Relaxed structures from a DFT study of an O vacancy near the interface of Al2O3 on GaN(0001)

They can include metastable forms and reference structures, such as a clean host or a free molecule. Learned potentials proposed many of the starting structures, and made any amorphous part.

A reaction's end (Al52Ga75H5N75O78, charge +1), relaxed in r2SCAN:
285
Lattice="11.4785 0 0 -0.4415 11.47 0 -0.3313 -0.3754 23.6772" pbc="T T T"
N 7.864 5.519 0.025
N 0.793 10.083 0.014
N 8.739 2.459 0.091
N 2.53 4.015 0.07
N 10.951 4.788 0.116
N 4.768 6.297 0.122
N 6.538 0.179 0.226
N 0.337 1.69 0.17
N 1.689 7.064 0.236
N 3.933 9.364 0.157
N 9.136 10.879 0.247
N 10.037 7.835 0.274
N 6.972 8.57 0.321
Ga 5.158 1.5 0.672
Ga 2.16 2.199 0.693
Ga 7.361 3.744 0.666
Ga 4.315 4.488 0.731
Ga 2.549 10.626 0.724
Ga 8.302 0.738 0.844
Ga 10.475 3.009 0.761
Ga 1.224 5.245 0.796
Ga 9.583 6.006 0.809
Ga 6.551 6.721 0.831
Ga 3.485 7.579 0.807
Ga 0.345 8.354 0.822
Ga 10.961 11.341 0.77
Ga 8.732 9.099 0.945
Ga 5.646 9.867 0.886
N 5.189 1.452 2.655
N 2.116 2.206 2.659
N 10.504 2.976 2.709
N 7.401 3.736 2.661
N 4.311 4.504 2.692
N 1.23 5.268 2.733
N 3.443 7.569 2.741
N 2.544 10.624 2.687
N 10.952 11.378 2.714
N 8.292 0.695 2.768
N 9.615 6.021 2.752
N 6.531 6.782 2.761
N 0.356 8.333 2.754
N 8.739 9.099 2.843
N 5.643 9.87 2.796
Ga 3.434 0.94 3.335
Ga 0.357 1.7 3.349
Ga 5.642 3.227 3.326
Ga 6.512 0.204 3.382
Ga 8.731 2.49 3.367
Ga 2.553 3.981 3.351
Ga 10.947 4.75 3.386
Ga 7.85 5.496 3.377
Ga 4.756 6.277 3.373
Ga 1.677 7.048 3.388
Ga 10.072 7.801 3.409
Ga 6.96 8.575 3.42
Ga 3.861 9.361 3.385
Ga 0.796 10.118 3.389
Ga 9.188 10.9 3.413
N 6.522 0.19 5.322
N 3.427 0.938 5.292
N 0.351 1.694 5.306
N 8.743 2.473 5.319
N 5.646 3.229 5.284
N 2.545 3.985 5.308
N 10.947 4.749 5.336
N 7.854 5.517 5.319
N 4.758 6.293 5.316
N 1.667 7.045 5.333
N 10.069 7.807 5.348
N 3.865 9.358 5.327
N 0.786 10.109 5.333
N 6.97 8.591 5.354
N 9.19 10.888 5.351
Ga 5.186 1.454 5.949
Ga 4.316 4.5 5.928
Ga -0.081 -0.08 5.994
Ga 8.293 0.688 5.969
Ga 2.107 2.203 5.968
Ga 10.513 2.962 5.977
Ga 7.409 3.737 5.955
Ga 1.23 5.261 5.984
Ga 9.617 6.022 5.973
Ga 6.533 6.796 5.955
Ga 3.432 7.569 5.958
Ga 0.352 8.325 5.989
Ga 8.751 9.095 5.978
Ga 5.636 9.874 5.962
Ga 2.545 10.634 5.975
N -0.069 -0.093 7.948
N 8.297 0.672 7.916
N 5.176 1.453 7.893
N 2.099 2.201 7.928
N 10.522 2.951 7.938
N 7.417 3.738 7.901
N 4.316 4.511 7.869
N 9.612 6.021 7.919
N 6.544 6.813 7.895
N 3.428 7.575 7.902
N 0.352 8.316 7.939
N 8.77 9.093 7.924
N 5.634 9.883 7.906
N 2.535 10.632 7.921
N 1.221 5.26 7.955
Ga 8.741 2.454 8.544
Ga 5.638 3.235 8.506
Ga 2.574 3.978 8.541
Ga 4.77 6.3 8.487
Ga 6.982 8.617 8.511
Ga 3.865 9.366 8.539
Ga 6.515 0.206 8.552
Ga 3.425 0.935 8.583
Ga 0.355 1.671 8.629
Ga 10.909 4.747 8.576
Ga 7.846 5.526 8.556
Ga 1.679 7.056 8.575
Ga 10.071 7.789 8.583
Ga 0.795 10.086 8.614
Ga 9.199 10.883 8.577
N 5.636 3.256 10.432
N 4.782 6.321 10.409
N 6.995 8.665 10.443
N 6.494 0.25 10.498
N 3.402 0.931 10.539
N 8.742 2.455 10.481
N 2.602 3.976 10.504
N 7.817 5.532 10.518
N 10.074 7.755 10.538
N 3.855 9.378 10.481
N 9.222 10.89 10.524
N 0.352 1.639 10.629
N 10.88 4.744 10.552
N 1.698 7.031 10.559
N 0.806 10.023 10.578
Ga 1.227 5.217 11
Ga 5.64 9.923 11.046
Ga 10.477 2.929 11.137
Ga 7.395 3.721 11.055
Ga 4.379 4.558 11.064
Ga 6.513 6.868 11.059
Ga 3.49 7.587 11.08
Ga 8.778 9.113 11.084
Ga 8.284 0.671 11.175
Ga 5.155 1.521 11.163
Ga 2.128 2.217 11.212
Ga 0.343 8.242 11.248
Ga 2.542 10.618 11.205
Ga 9.539 6.02 11.263
Ga -0.507 11.275 11.294
H 8.319 0.625 12.71
O 1.101 5.037 12.835
O 6.58 7.382 12.827
O 4.825 1.911 12.947
O 7.321 3.378 12.885
O 4.764 4.768 12.912
O 3.873 7.497 12.886
O 9.077 8.969 12.918
O 5.353 9.993 12.866
O 1.837 2.468 13.059
O 10.394 3.006 13.079
O 9.033 6.135 13.126
O -0.244 10.716 13.094
O 2.565 10.86 13.093
O 0.226 7.869 13.167
Al 8.141 7.675 13.642
Al 5.605 3.304 13.738
Al 0.501 3.599 13.785
Al 5.289 8.374 13.783
Al 8.733 2.896 13.881
Al 4.016 6.054 13.914
Al 0.835 6.387 13.929
Al 4.188 10.903 13.905
Al 10.574 9.213 14.054
Al 1.137 11.163 14.3
Al 2.816 2.428 14.557
O 8.643 1.331 14.762
O -0.3 5.25 14.821
O 2.417 6.202 14.771
O 6.968 8.609 14.849
Al 9.334 5.732 14.895
O 4.239 9.419 14.941
O 5.518 0.462 15.022
O 4.106 3.616 14.997
O 5.075 6.848 15.056
O 9.644 7.619 15.106
O 0.4 0.806 15.155
O 3.013 0.777 15.245
O 6.631 2.974 15.244
O 8.983 4.007 15.19
O 0.727 9.657 15.243
O 9.446 10.234 15.22
Al 10.134 0.493 15.363
O 1.326 3.174 15.381
Al 7.009 1.17 15.594
O 7.532 5.929 15.645
Al 7.961 9.627 15.935
Al 6.499 7.302 16.093
Al 7.469 4.212 16.289
Al 4.478 0.843 16.493
Al 2.408 6.476 16.519
Al 0.604 1.955 16.632
Al -0.173 5.025 16.618
Al 4.05 9.164 16.619
O 7.243 11.075 16.55
Al 4.361 3.968 16.724
O 10.318 1.385 16.865
O 2.575 8.209 16.859
Al 0.987 9.14 16.896
O 9.726 5.821 16.975
O 0.755 6.418 16.961
Al 9.628 7.606 17.002
O 7.966 8.263 17.097
O 6.131 1.417 17.225
O 3.809 2.38 17.277
O 5.322 8.067 17.319
O 5.933 4.535 17.374
O 3.268 5.233 17.437
O 10.792 8.879 17.444
O 3.953 10.745 17.447
O -0.077 3.515 17.516
O 8.494 3.804 17.789
Al 9.568 2.446 18.025
Al 7.144 0.339 18.072
O 1.489 1.389 18.123
O 1.571 9.862 18.496
Al 9.07 5.351 18.685
O 8.485 1.163 18.757
Al 3.287 2.33 18.959
O 9.703 7.239 19.026
Al 5.025 7.681 18.995
Al 10.268 9.258 19.13
Al 1.51 -0.02 19.217
Al 5.909 4.633 19.194
O 5.902 10.708 19.218
O 2.117 3.683 19.335
O 8.662 10.055 19.342
Al 4.072 10.669 19.335
O -0.651 10.989 19.324
Al 0.296 3.456 19.39
Al 2.936 5.311 19.366
O 4.685 6.04 19.448
O 3.77 8.817 19.441
O 10.549 2.18 19.528
O 10.706 4.954 19.452
O 1.694 6.643 19.476
O 3.393 0.619 19.591
H 6.547 8.052 19.595
Al 9.85 0.488 19.675
O 4.788 3.3 19.66
O 7.537 5.261 19.693
Al 1.947 8.442 19.656
Al -0.183 6.654 19.814
Al 7.098 9.59 19.791
O 0.134 8.494 20.102
O 1.585 -0.281 21.132
O 6.712 2.074 21.317
O 0.537 3.629 21.31
O 3.069 5.145 21.288
O 3.996 10.648 21.302
O 9.258 0.587 21.391
O 3.4 2.297 21.541
Al 5.23 2.94 21.549
O 5.823 4.764 21.509
O 2.082 8.656 21.466
O 8.945 3.858 21.567
Al 7.601 5.139 21.645
O 10.755 6.31 21.551
O 4.984 7.693 21.643
O 7.196 9.622 21.553
Al 3.167 0.47 21.668
O 7.96 6.975 21.686
O 10.001 9.251 21.709
Al 0.488 9.585 21.755
Al 8.325 2.123 21.881
Al 2.237 3.658 21.863
Al 10.598 4.511 21.913
Al 4.518 5.914 21.932
Al 3.711 9.031 21.981
Al 9.617 7.527 22.125
Al 8.722 10.438 22.105
Al 6.66 8.07 22.202
H -0.011 1.302 22.826
H 6.216 -0.227 22.882
H 1.359 6.713 22.893
N 3.097 0.515 23.638
N 5.263 2.879 23.634

A reaction's end (Al52Ga75H5N75O78, charge +1), relaxed in r2SCAN:
285
Lattice="11.4785 0 0 -0.4415 11.47 0 -0.3313 -0.3754 23.6772" pbc="T T T"
N 7.865 5.518 0.031
N 0.79 10.092 0.015
N 8.738 2.465 0.095
N 2.527 4.02 0.084
N 10.954 4.794 0.114
N 4.761 6.299 0.133
N 6.534 0.183 0.226
N 0.334 1.697 0.175
N 1.685 7.07 0.239
N 3.921 9.367 0.165
N 9.139 10.886 0.242
N 10.036 7.84 0.27
N 6.959 8.568 0.271
Ga 5.155 1.501 0.671
Ga 2.155 2.202 0.702
Ga 7.358 3.745 0.667
Ga 4.315 4.488 0.742
Ga 2.541 10.635 0.729
Ga 8.301 0.739 0.838
Ga 10.472 3.015 0.761
Ga 1.221 5.253 0.803
Ga 9.583 6.011 0.805
Ga 6.554 6.734 0.816
Ga 3.479 7.582 0.812
Ga 0.34 8.363 0.82
Ga 10.955 11.345 0.771
Ga 8.716 9.103 0.92
Ga 5.649 9.865 0.871
N 5.185 1.453 2.657
N 2.113 2.209 2.666
N 10.502 2.98 2.711
N 7.397 3.738 2.664
N 4.309 4.506 2.7
N 1.228 5.272 2.739
N 9.614 6.024 2.75
N 3.439 7.572 2.746
N 2.541 10.627 2.692
N 10.95 11.381 2.717
N 8.289 0.697 2.765
N 6.529 6.788 2.753
N 0.353 8.337 2.754
N 8.731 9.101 2.826
N 5.642 9.87 2.787
Ga 3.433 0.942 3.338
Ga 5.64 3.227 3.329
Ga 6.509 0.203 3.377
Ga 0.353 1.703 3.35
Ga 8.727 2.491 3.365
Ga 2.55 3.984 3.356
Ga 10.943 4.754 3.386
Ga 7.846 5.5 3.371
Ga 4.757 6.281 3.371
Ga 1.673 7.052 3.39
Ga 10.066 7.807 3.4
Ga 6.957 8.578 3.414
Ga 3.861 9.365 3.382
Ga 0.793 10.121 3.39
Ga 9.183 10.899 3.406
N 6.519 0.189 5.321
N 3.426 0.938 5.297
N 0.349 1.695 5.308
N 8.74 2.473 5.32
N 5.643 3.229 5.288
N 2.543 3.986 5.313
N 10.945 4.751 5.337
N 7.851 5.518 5.316
N 4.757 6.294 5.317
N 1.665 7.046 5.336
N 10.066 7.81 5.344
N 3.865 9.36 5.327
N 0.785 10.11 5.335
N 9.186 10.888 5.348
N 6.966 8.592 5.352
Ga 4.316 4.501 5.929
Ga -0.084 -0.08 5.99
Ga 8.289 0.687 5.967
Ga 5.186 1.453 5.951
Ga 2.106 2.203 5.969
Ga 10.51 2.963 5.974
Ga 7.407 3.738 5.952
Ga 1.228 5.263 5.984
Ga 9.614 6.024 5.968
Ga 6.531 6.798 5.953
Ga 3.43 7.571 5.957
Ga 0.349 8.325 5.986
Ga 8.747 9.096 5.975
Ga 5.633 9.876 5.964
Ga 2.544 10.634 5.976
N -0.071 -0.095 7.946
N 8.291 0.671 7.918
N 5.176 1.451 7.899
N 2.1 2.199 7.931
N 10.52 2.95 7.935
N 7.415 3.737 7.9
N 4.317 4.51 7.872
N 9.61 6.02 7.915
N 6.542 6.814 7.896
N 3.427 7.575 7.904
N 0.351 8.314 7.939
N 8.766 9.092 7.924
N 5.631 9.884 7.912
N 2.536 10.63 7.925
N 1.221 5.26 7.956
Ga 8.739 2.453 8.54
Ga 5.637 3.233 8.509
Ga 2.574 3.977 8.539
Ga 4.768 6.301 8.488
Ga 6.978 8.617 8.514
Ga 3.864 9.363 8.546
Ga 6.511 0.205 8.563
Ga 3.425 0.932 8.586
Ga 0.353 1.669 8.623
Ga 10.909 4.746 8.57
Ga 7.843 5.526 8.551
Ga 1.679 7.056 8.575
Ga 10.069 7.789 8.576
Ga 0.793 10.085 8.611
Ga 9.196 10.883 8.572
N 5.636 3.252 10.438
N 4.78 6.321 10.412
N 6.99 8.664 10.449
N 6.487 0.249 10.518
N 3.403 0.924 10.547
N 8.742 2.454 10.479
N 2.604 3.973 10.503
N 10.882 4.74 10.546
N 7.816 5.529 10.513
N 10.073 7.754 10.531
N 3.854 9.37 10.491
N 9.219 10.89 10.52
N 0.351 1.637 10.622
N 1.699 7.027 10.564
N 0.806 10.021 10.577
Ga 1.228 5.212 10.996
Ga 10.479 2.926 11.131
Ga 7.397 3.719 11.053
Ga 4.38 4.558 11.065
Ga 6.513 6.863 11.06
Ga 3.49 7.581 11.096
Ga 8.777 9.112 11.074
Ga 5.634 9.919 11.064
Ga 8.285 0.671 11.175
Ga 5.145 1.525 11.184
Ga 2.127 2.213 11.202
Ga 9.542 6.016 11.246
Ga 0.34 8.24 11.241
Ga 2.542 10.612 11.211
Ga -0.509 11.275 11.285
H 8.335 0.632 12.711
O 1.107 5.02 12.833
O 6.585 7.366 12.832
O 7.33 3.371 12.886
O 4.781 4.784 12.907
O 3.873 7.483 12.909
O 9.077 8.969 12.909
O 5.332 9.97 12.888
O 4.784 1.957 12.963
O 1.845 2.448 13.05
O 10.406 2.991 13.075
O 9.049 6.127 13.107
O -0.247 10.715 13.084
O 2.567 10.834 13.107
O 0.219 7.864 13.161
Al 8.157 7.665 13.628
Al 5.62 3.327 13.74
Al 0.52 3.572 13.78
Al 5.292 8.354 13.794
Al 8.746 2.876 13.875
Al 4.006 6.032 13.936
Al 0.823 6.378 13.911
Al 4.176 10.866 13.948
Al 10.57 9.214 14.045
Al 1.131 11.161 14.289
Al 2.862 2.421 14.526
O 8.645 1.317 14.765
O -0.302 5.254 14.822
O 2.393 6.209 14.778
O 6.96 8.605 14.837
Al 9.334 5.714 14.872
O 5.528 0.453 15.017
O 4.11 3.661 14.992
O 4.259 9.387 15.003
O 0.407 0.803 15.142
O 5.087 6.822 15.077
O 9.618 7.612 15.101
O 3.036 0.772 15.244
O 6.634 2.97 15.245
O 9.009 3.98 15.188
O 0.707 9.658 15.234
O 9.437 10.229 15.211
Al 10.141 0.486 15.364
O 1.356 3.162 15.368
Al 7.017 1.159 15.601
O 7.541 5.886 15.573
Al 7.952 9.627 15.927
Al 6.568 7.262 16.048
Al 7.489 4.191 16.289
Al 4.499 0.851 16.503
Al 2.325 6.468 16.522
Al 0.62 1.955 16.618
Al -0.226 5.01 16.617
O 7.238 11.06 16.569
Al 4.379 3.99 16.719
Al 3.969 9.172 16.676
O 10.337 1.373 16.859
O 2.512 8.202 16.854
Al 0.931 9.167 16.897
O 9.681 5.81 16.96
O 0.7 6.388 17.011
Al 9.597 7.591 17.016
O 7.904 8.222 17.065
O 6.147 1.42 17.219
O 3.827 2.402 17.269
H 4.655 6.994 17.258
O 5.949 4.568 17.37
O 3.332 5.324 17.414
O 5.194 7.809 17.379
O 10.736 8.896 17.429
O -0.088 3.502 17.498
O 3.977 10.747 17.465
O 8.502 3.795 17.788
Al 9.601 2.451 18.018
Al 7.159 0.355 18.099
O 1.507 1.404 18.115
O 1.546 9.884 18.465
O 8.507 1.19 18.745
Al 9.061 5.344 18.695
Al 3.288 2.346 18.952
O 9.687 7.226 18.997
Al 10.231 9.278 19.131
Al 1.502 -0.007 19.212
Al 5.907 4.661 19.203
O 2.13 3.724 19.286
O 5.912 10.814 19.281
O -0.663 10.998 19.311
Al 0.312 3.469 19.382
O 10.713 4.959 19.431
Al 2.957 5.351 19.389
Al 5.213 7.777 19.421
O 3.753 8.844 19.426
O 8.623 10.052 19.357
Al 4.109 10.692 19.378
O 10.576 2.184 19.524
O 4.7 6.07 19.489
O 1.702 6.66 19.475
O 3.396 0.631 19.594
Al 1.948 8.463 19.638
Al 9.841 0.494 19.679
O 4.788 3.32 19.657
O 7.541 5.246 19.707
Al -0.182 6.663 19.789
Al 7.029 9.495 19.775
O 0.12 8.501 20.063
O 1.572 -0.267 21.124
O 6.72 2.097 21.321
O 0.55 3.644 21.299
O 3.056 5.147 21.3
O 3.979 10.661 21.33
O 9.283 0.615 21.399
O 3.394 2.311 21.539
O 5.821 4.769 21.529
O 10.757 6.319 21.532
O 2.053 8.668 21.46
Al 5.233 2.949 21.55
O 8.957 3.865 21.57
O 4.929 7.687 21.621
O 7.207 9.676 21.579
Al 3.153 0.485 21.67
Al 7.604 5.139 21.656
O 7.967 6.97 21.692
O 10.013 9.26 21.706
Al 0.471 9.598 21.749
Al 8.334 2.133 21.883
Al 2.235 3.663 21.885
Al 10.607 4.521 21.91
Al 4.504 5.898 21.951
Al 3.669 9.049 21.997
Al 9.619 7.533 22.12
Al 6.66 8.101 22.126
Al 8.723 10.455 22.09
H -0.015 1.305 22.831
H 6.22 -0.228 22.881
H 1.353 6.718 22.896
N 3.089 0.523 23.641
N 5.259 2.881 23.638

A reaction's end (Al52Ga75H5N75O78, charge +1), relaxed in HSE06:
285
Lattice="11.4785 0 0 -0.4415 11.47 0 -0.3313 -0.3754 23.6772" pbc="T T T"
N 7.863 5.519 0.031
N 0.792 10.082 0.017
N 8.739 2.458 0.098
N 2.529 4.015 0.066
N 10.951 4.786 0.119
N 4.766 6.298 0.126
N 6.536 0.178 0.233
N 0.336 1.69 0.177
N 1.688 7.065 0.243
N 3.932 9.364 0.156
N 9.135 10.878 0.245
N 10.036 7.835 0.276
N 6.97 8.569 0.322
Ga 5.157 1.5 0.674
Ga 2.159 2.199 0.693
Ga 7.359 3.744 0.667
Ga 4.312 4.489 0.731
Ga 2.548 10.627 0.723
Ga 8.301 0.735 0.846
Ga 10.475 3.009 0.766
Ga 1.224 5.245 0.796
Ga 9.583 6.005 0.808
Ga 6.55 6.722 0.832
Ga 3.483 7.581 0.809
Ga 0.344 8.354 0.825
Ga 10.959 11.34 0.772
Ga 8.731 9.099 0.943
Ga 5.644 9.866 0.887
N 5.187 1.453 2.657
N 2.116 2.207 2.66
N 10.504 2.976 2.712
N 7.4 3.737 2.663
N 4.309 4.505 2.693
N 1.229 5.268 2.734
N 3.442 7.57 2.743
N 2.543 10.624 2.687
N 10.951 11.378 2.715
N 8.292 0.695 2.769
N 9.615 6.021 2.752
N 6.53 6.783 2.762
N 0.355 8.333 2.756
N 8.738 9.099 2.842
N 5.642 9.87 2.797
Ga 3.433 0.94 3.335
Ga 0.357 1.7 3.349
Ga 5.64 3.228 3.326
Ga 6.511 0.204 3.382
Ga 8.729 2.49 3.367
Ga 2.552 3.981 3.352
Ga 10.946 4.752 3.386
Ga 7.849 5.497 3.376
Ga 4.755 6.277 3.373
Ga 1.676 7.048 3.389
Ga 10.07 7.802 3.408
Ga 6.96 8.575 3.419
Ga 3.86 9.362 3.386
Ga 0.795 10.118 3.39
Ga 9.187 10.899 3.414
N 6.522 0.191 5.322
N 3.426 0.939 5.293
N 0.351 1.695 5.306
N 8.742 2.474 5.32
N 5.645 3.231 5.284
N 2.544 3.986 5.309
N 10.947 4.751 5.336
N 7.854 5.518 5.318
N 4.758 6.293 5.317
N 1.667 7.045 5.334
N 10.069 7.808 5.348
N 3.864 9.359 5.328
N 0.786 10.11 5.333
N 6.969 8.591 5.354
N 9.189 10.889 5.352
Ga 5.186 1.455 5.948
Ga 4.316 4.501 5.928
Ga -0.081 -0.079 5.994
Ga 8.293 0.689 5.967
Ga 2.107 2.204 5.967
Ga 10.513 2.964 5.975
Ga 7.408 3.738 5.952
Ga 1.229 5.262 5.984
Ga 9.617 6.023 5.972
Ga 6.533 6.797 5.954
Ga 3.431 7.57 5.958
Ga 0.351 8.326 5.988
Ga 8.751 9.096 5.977
Ga 5.635 9.875 5.961
Ga 2.544 10.635 5.974
N -0.069 -0.092 7.947
N 8.298 0.674 7.915
N 5.176 1.455 7.893
N 2.099 2.203 7.928
N 10.523 2.953 7.935
N 7.415 3.741 7.898
N 4.315 4.512 7.869
N 9.612 6.022 7.918
N 6.543 6.815 7.895
N 3.428 7.576 7.903
N 0.352 8.317 7.939
N 8.77 9.094 7.924
N 5.634 9.884 7.905
N 2.535 10.634 7.921
N 1.221 5.262 7.954
Ga 6.515 0.207 8.549
Ga 8.74 2.458 8.538
Ga 5.637 3.237 8.504
Ga 2.573 3.98 8.541
Ga 4.771 6.301 8.487
Ga 6.982 8.619 8.51
Ga 3.865 9.368 8.537
Ga 3.424 0.937 8.581
Ga 0.354 1.673 8.627
Ga 10.91 4.749 8.575
Ga 7.846 5.528 8.555
Ga 1.679 7.057 8.574
Ga 10.071 7.791 8.581
Ga 0.795 10.087 8.613
Ga 9.199 10.884 8.575
N 5.635 3.259 10.43
N 4.784 6.321 10.41
N 6.995 8.669 10.441
N 6.494 0.252 10.495
N 3.401 0.934 10.537
N 8.742 2.464 10.474
N 2.601 3.979 10.504
N 10.879 4.747 10.55
N 7.817 5.535 10.516
N 10.075 7.757 10.536
N 3.855 9.38 10.479
N 9.223 10.891 10.523
N 0.351 1.642 10.627
N 1.699 7.032 10.558
N 0.807 10.023 10.578
Ga 1.225 5.22 11.001
Ga 5.638 9.926 11.045
Ga 10.476 2.933 11.136
Ga 7.393 3.723 11.053
Ga 4.378 4.559 11.067
Ga 6.516 6.873 11.057
Ga 3.492 7.589 11.076
Ga 8.779 9.114 11.082
Ga 8.286 0.679 11.162
Ga 5.155 1.523 11.158
Ga 2.127 2.22 11.209
Ga 0.343 8.241 11.247
Ga 2.543 10.622 11.204
Ga 9.537 6.023 11.259
Ga -0.505 11.276 11.291
H 8.335 0.654 12.703
O 1.09 5.037 12.836
O 6.589 7.39 12.824
O 4.83 1.91 12.939
O 7.317 3.379 12.882
O 4.753 4.764 12.92
O 3.884 7.501 12.879
O 9.085 8.969 12.916
O 5.348 9.994 12.864
O 1.84 2.473 13.056
O 10.392 3.008 13.078
O 9.035 6.141 13.126
O -0.236 10.716 13.093
O 2.565 10.858 13.095
O 0.229 7.865 13.167
Al 8.149 7.679 13.642
Al 5.601 3.297 13.739
Al 0.501 3.596 13.782
Al 5.295 8.378 13.781
Al 8.726 2.897 13.88
Al 4.024 6.066 13.909
Al 0.833 6.384 13.934
Al 4.185 10.9 13.908
Al 10.581 9.216 14.051
Al 1.137 11.154 14.306
Al 2.812 2.42 14.557
O 8.647 1.331 14.76
O -0.302 5.25 14.825
O 2.424 6.201 14.764
O 6.976 8.611 14.845
Al 9.331 5.735 14.895
O 4.247 9.419 14.942
O 5.517 0.462 15.019
O 4.11 3.591 15.007
O 5.082 6.859 15.049
O 9.636 7.619 15.108
O 0.406 0.796 15.166
O 3.015 0.771 15.245
O 6.64 2.971 15.238
O 8.976 4.014 15.184
O 0.723 9.647 15.245
O 9.453 10.238 15.216
Al 10.137 0.496 15.364
O 1.323 3.165 15.374
Al 7.011 1.167 15.587
O 7.53 5.932 15.66
Al 7.972 9.626 15.927
Al 6.504 7.311 16.089
Al 7.469 4.213 16.288
Al 4.482 0.839 16.492
Al 2.415 6.472 16.513
O 7.25 11.073 16.538
Al 0.607 1.959 16.636
Al -0.173 5.034 16.621
Al 4.053 9.161 16.619
Al 4.36 3.953 16.731
O 10.321 1.405 16.854
O 0.758 6.433 16.94
O 2.581 8.205 16.854
Al 0.983 9.117 16.893
O 9.727 5.821 16.979
Al 9.621 7.604 17.003
O 7.966 8.27 17.094
O 6.137 1.406 17.215
O 3.812 2.368 17.292
O 5.323 8.065 17.319
O 5.932 4.519 17.378
O 3.266 5.226 17.435
O 10.787 8.873 17.447
O 3.956 10.741 17.448
O -0.056 3.527 17.517
O 8.499 3.804 17.786
Al 9.562 2.442 18.025
Al 7.147 0.326 18.059
O 1.483 1.392 18.135
O 1.563 9.852 18.492
O 8.489 1.149 18.745
Al 9.072 5.345 18.688
Al 3.289 2.327 18.973
O 9.702 7.234 19.027
Al 5.019 7.682 18.992
Al 10.27 9.256 19.132
Al 1.509 -0.027 19.216
Al 5.908 4.633 19.195
O 5.903 10.703 19.212
O 2.121 3.68 19.349
Al 4.07 10.664 19.333
O -0.653 10.988 19.328
Al 0.297 3.454 19.386
Al 2.937 5.31 19.368
O 4.684 6.041 19.442
O 3.766 8.815 19.441
O 8.665 10.049 19.358
O 10.542 2.183 19.522
O 10.706 4.953 19.453
O 1.689 6.641 19.473
O 3.389 0.611 19.592
H 6.544 8.049 19.601
Al 9.849 0.487 19.677
O 4.789 3.303 19.668
O 7.538 5.251 19.696
Al 1.942 8.44 19.657
Al -0.189 6.651 19.816
Al 7.097 9.59 19.796
O 0.131 8.49 20.107
O 1.585 -0.288 21.13
O 6.714 2.089 21.327
O 0.535 3.63 21.309
O 3.073 5.146 21.288
O 3.993 10.645 21.299
O 9.253 0.588 21.392
O 3.4 2.293 21.538
O 5.821 4.769 21.513
O 2.079 8.653 21.465
Al 5.229 2.946 21.555
O 8.946 3.858 21.577
Al 7.6 5.135 21.65
O 10.748 6.307 21.551
O 4.982 7.692 21.646
O 7.196 9.617 21.556
Al 3.165 0.465 21.666
O 7.957 6.972 21.69
O 10.003 9.248 21.716
Al 0.489 9.583 21.757
Al 8.324 2.126 21.891
Al 2.238 3.657 21.855
Al 10.598 4.51 21.915
Al 4.517 5.913 21.938
Al 3.707 9.03 21.979
Al 9.614 7.525 22.128
Al 8.724 10.435 22.101
Al 6.658 8.066 22.203
H -0.013 1.303 22.836
H 6.214 -0.23 22.891
H 1.357 6.715 22.902
N 3.096 0.515 23.638
N 5.261 2.879 23.64
